| Formula | Symmetry | System | Method | Remark | Result |
|---|---|---|---|---|---|
| La3Pd2Si2N3(100) surface | I4/mmm, #139 | 3.9 Å thick layer | HSE06 | doubtful: it includes the strain energy of another functional's geometry | surface energy 1.00 J/m2 |
| Sr6IrRh | Amm2, #38 | - | OFR2 | - | density of states within about 0.4 eV of the Fermi level 0.613 states/eV per atom |
| Co7PdNi2 | P3m1, #156 | Au dopant on a Ni site (Au_{Ni}) (site 1 of 2), Au doping level: 25% | LDA | - | density of states within about 0.4 eV of the Fermi level 1.082 states/eV per atom; spin polarisation near the Fermi level -56.82 %; net spin moment of the cell 25.54 μB; largest spin moment on one atom 1.695 μB |
| Pt3CuAl2 | P4/mmm | - | MACE-MPA-0 (machine-learned potential) | - | bulk modulus 182 GPa |
| IrPd8(001) surface | I4/mmm, #139 | 5.8 Å thick layer | r2SCAN | - | density of states within about 0.2 eV of the Fermi level 1.952 states/eV per atom |
| TaMoRuCo2Rh3 | Pm, #6 | - | PBEsol | - | energy of formation -0.28 eV/atom |
| CaPd4P2 | P42/mnm | La substituting for Ca, 25% La | r2SCAN | - | density of states within about 0.4 eV of the Fermi level 0.513 states/eV per atom |
| Ni3GaTe2 | P63/mmc | sheet, 4 layers | HSE06+D3(BJ) | - | work function 4.52 eV |
| In2AlAs3(100) surface | C2, #5 | 12.6 Å thick layer | SOGGA | - | electron affinity 4.08 eV |
| Sc3AuAl2 | - | (110) thin film, thickness t ≈ 10 Å | PBEsol | - | work function 3.72 eV |
| TiIr2 | C2/m | Fe substituting for Ir (next to 7 Ir and 5 Ti), 1 in 24 | PBEsol | - | substitution energy 0.87 eV |
| CrZn4Ir4 | Cm | - | SevenNet-0 (machine-learned potential) | - | elastic Debye temperature 201.2 K |
| TiVC | R3m, #160 | - | PET-OMAD-S (machine-learned potential) | - | volume 11.7 Å³/atom |
| W4Ni3 | Cm | (010) surface, 4.0 Å film | PBEsol | doubtful: the cell's symmetry or starting geometry may have kept it from a lower structure | work function 4.49 eV |
| U3Ga5 | Cmmm, #65 | Ge dopant on a Ga site (Ge_{Ga}) (site 2 of 3), Ge doping level: 20% | PBEsol+SOC | - | density of states within about 0.4 eV of the Fermi level 1.548 states/eV per atom |
| Y3Sc7(100) surface | C2/m, #12 | 8.3 Å thick layer | HSE06 | doubtful: it includes the strain energy of another functional's geometry | surface energy 1.20 J/m2 |
| Mg2Pb2SnS5 | C2/m, #12 | Ag dopant on a Mg site (Ag_{Mg}), 1 out of 6 | HSE06 | - | theoretical widest gap near the Fermi level 0.575 eV; theoretical gap between filled and empty levels 0.000 eV |
| In6P5As | C2 | neutral In vacancy (site 1 of 3), 36-atom cell, from the pure elements | HSE06 | doubtful: it includes the strain energy of another functional's geometry | defect formation energy 5.55 eV |
| ZrTaC2(100) surface | P4/nmm, #129 | 6.4 Å thick layer | vdW-DF-cx | - | theoretical band gap 0.00 eV |
| CoCrAs2(100) surface | Pmn21, #31 | 5.2 Å thick layer | HSEsol | - | theoretical band gap 0.00 eV |
| CaAu3Al7 | R-3c, #167 | - | r2SCAN+D3(BJ) | - | density of states within about 0.4 eV of the Fermi level 0.330 states/eV per atom |
| Ca4Cu | Pm-3m | neutral Ca interstitial, 40-atom cell, Cu-rich | r2SCAN | doubtful: the cells may differ in a second way, such as a distortion that only some of them made, so their differences needn't come from the stated change | defect formation energy 0.83 eV |
| Ca2YCu9 | C2/m, #12 | neutral Cu vacancy (V_{Cu}) (site 2 of 3), simulation box of 36 atoms | r2SCAN | - | mean outward shift of the defect site's first shell of neighbours -0.036 Å; largest shift of a host atom 0.135 Å |
| HfZrCS | P-6m2, #187 | neutral interstitial C (C_{i}), simulation box of 32 atoms | r2SCAN | - | largest shift of a host atom 0.631 Å |